Calculated properties

When Al8 Cu1 Ni4 Rh1 (space group Cmmm) is calculated with r2SCAN+rVV10, the DOS within ~0.4 eV of EF is 0.675 states/eV per atom. We ran MGGAC on the (100) surface plane of tetragonal Ba2CaReO6 (11.8 Å film) and found that its vacuum work function is 2.72 eV. When Cu1 Ru1 Sn4 (space group Fmmm) is calculated with DFT (r2SCAN), the DOS within ~0.4 eV of EF is 0.369 states/eV per atom. When a neutral V_Se center (site 1 of 3) in Hf1 Pt2 S3 Se3 (space group P3m1) (36-atom cell) is calculated with HSE12, the theoretical largest gap near EF is 0.632 eV and the theoretical occupied-unoccupied gap is 0.632 eV. When Nb1 O4 V1 (space group C2/m) is calculated with AM05, the total magnetic moment per atom is 0.33 μ_B/atom. When an In_Nb center (3-fold site) in Ba5 Nb4 O15 (space group P-3m1) (1 in 4) is calculated with revM06, the theoretical occupied-unoccupied gap is 1.712 eV, the cell spin magnetic moment is 2 μ_B and the maximum site-projected spin moment is 0.585 μ_B. When a Lu_W center (12-fold site) in A15 W (1 in 32) is calculated with hybrid DFT (HSE06), the DOS within ~0.4 eV of EF is 0.406 states/eV per atom. We ran DFT (PBEsol) on the (110) surface plane of Ca3 Ga2 Pt4 (space group C2/m) (7.8 Å film) (remark: doubtful) and found that its DOS within ~0.2 eV of EF is 0.459 states/eV per atom. We ran r2SCAN+SOC on a Na_Sr center in Ag4 Ga1 Sn3 Sr2 (space group C222) (1 in 6) (remark: doubtful: it includes the strain energy of another functional's geometry) and found that its ΔE_sub is 1.78 eV. We ran DFT (PBEsol) on SrMg2AuGa (space group I4mm) and found that its volume per atom is 23.4 Å³/atom. When Re4 Sc1 U1 (space group P63mc) is calculated with mBEEF, the DOS within ~0.4 eV of EF is 1.486 states/eV per atom, the spin polarization around the Fermi energy is 34.17 % and the maximum site-projected spin moment is 1.710 μ_B. We ran DFT (PBEsol) on Co1 Hf1 Si2 Zr1 (space group I-4m2) and found that its volume per atom is 16.2 Å³/atom. When the (001) surface of IrPt8 (space group I4/mmm) (7.8 Å film) is calculated with DFT (r2SCAN), the DOS within ~0.2 eV of EF is 1.518 states/eV per atom. We ran HISS on the (100) surface plane of Pb7 Se6 Te1 (space group C2/m) (13.6 Å film) (remark: doubtful: it includes the strain energy of another functional's geometry) and found that its surface formation energy is 0.24 J m⁻². We ran MACE-MPA-0 (machine-learned potential) on the (11-20) surface of RbEuS2 (space group R-3m) (4.1 Å film) and found that its surface formation energy is 0.47 J m⁻². As measured, undoped Ge1 S2 (amorphous) has an optical gap of 3.15 eV. When a Sn_Ge center (site 1 of 2) in Ge1 S2 (space group Fdd2) (1 in 12) is calculated with hybrid DFT (HSE06), the theoretical largest gap near EF is 3.538 eV and the theoretical occupied-unoccupied gap is 3.538 eV. When stannite Cu2CdSiTe4 (space group I-42m) is calculated with DD-RSH-CAM, the theoretical largest gap near EF is 1.401 eV and the theoretical occupied-unoccupied gap is 1.401 eV. We ran r2SCAN+D4 on the (100) surface plane of In1 La1 O1 (space group P4/nmm) (10.1 Å film) and found that its vacuum work function is 2.23 eV. When a neutral B interstitial in Hf5TiC6 (space group P-3m1) (36-atom cell) is calculated with DFT (r2SCAN), the displacement d_max of the most displaced host atom is 0.273 Å. When the (100) surface plane of Mg2 O3 Zn1 (space group Cmc21) (9.8 Å film) is calculated with rigid-ion Morse (force field), the surface formation energy is 1.27 J m⁻². We ran SevenNet-0 (machine-learned potential) on a neutral V_Ge center (site 1 of 2) in Bi1 Ge5 La8 (space group I-4) (28-atom cell, from the pure elements) and found that its defect formation enthalpy ΔHf is 2.17 eV. We ran DFT (PBEsol) on Cl6 Hg1 Mn1 Rb2 (space group Fm-3m) (remark: not the ground state) and found that its ΔHf is -1.35 eV/atom. When Cd1 Cl6 In1 Ti1 (space group P312) is calculated with HSEsol, the hole effective mass (harmonic mean over directions) is 4.423 m₀ and the maximum site-projected spin moment is 0.879 μ_B. When a Ru_Mo center in B1 Mo1 (space group C2/c) (1 in 14) is calculated with optB86b-vdW, the DOS within ~0.4 eV of EF is 0.455 states/eV per atom.